Relaxed structures from a DFT study of the gas-phase protolysis AlH(CH3)2 + HN(CH3)2 → AlH(N(CH3)2)(CH3) + CH4

They can include metastable forms and fragments. Learned potentials proposed many of the starting structures.

The reactants' complex (1 Al, 4 C, 14 H and 1 N atoms, singlet), relaxed in ωB97X-D3(BJ):
20
pbc="F F F"
Al 0.28 -0.075 -1.047
C 2.079 0.739 -0.939
H 2.853 0.066 -0.528
H 2.091 1.664 -0.333
H 2.427 1.032 -1.946
C -1.138 1.067 -1.823
H -1.28 2.008 -1.26
H -0.867 1.367 -2.851
H -2.123 0.574 -1.893
H 0.203 -1.658 -1.355
C 0.71 -0.919 1.719
H 0.778 -1.931 1.296
H 1.695 -0.442 1.638
H 0.415 -0.986 2.779
N -0.272 -0.15 0.933
H -0.266 0.814 1.257
C -1.639 -0.686 1.072
H -1.941 -0.751 2.131
H -1.666 -1.689 0.624
H -2.34 -0.042 0.526
